Crystal & Space group & Method & Average electron effective mass [m_e] \\
\hline
tetragonal Re2Rb3NCl10 & I4/mmm & r2SCAN+rVV10 & 3.00 \\
rhombohedral Rb8I4Br3Cl & R-3m & r2SCAN+rVV10 & 0.38 \\